Simulation summary

HSE06 run on tetragonal CoAl5 in I4/mcm, neutral Co antisite on the Al site (9-fold site), 24-atom cell, Co-rich (remark: doubtful: it includes the strain energy of another functional's geometry) finished: defect formation enthalpy ΔHf = 0.84 eV
r2SCAN run on In2Al4As3Sb3 in P3m1, neutral Al-on-Sb antisite (site 2 of 3), 48-atom cell, from the pure elements (remark: doubtful: it includes the strain energy of another functional's geometry) finished: defect formation enthalpy ΔHf = 2.39 eV
HSE06 run on cubic AgInSn in F-43m (remark: doubtful) finished: DOS within ~0.4 eV of EF = 0.278 states/eV per atom
rVV10 run on monoclinic Se2Cl in C2/m, P atom occupying a Se lattice site (3-fold site), 1 in 24 finished: substitution energy E_sub = -0.03 eV